First-principles data

Crystal; Space group; Case; Functional; Computed band gap [eV]; observed
wurtzite CdS; P63mc; +1.5% uniaxial strain along [1-100]; EV93; 1.85; unstrained CdS (P63mc): band gap 2.4 eV (bulk)
monoclinic Cu₂CdSnSe₃Te; Cm, No. 8; (010) biaxial strain, ε = -0.5%; r2SCAN0; 1.42; -
α-silver gallium oxide; R3̄m, No. 166; 10 GPa; M06-SX; 2.63; AgGaO2 (α, delafossite, R-3m) at ambient pressure: band gap 2.38 eV
tetragonal ZnTl₂SnSb₄; I4̄2m, No. 121; -; DFT-HSE06; 0.00; -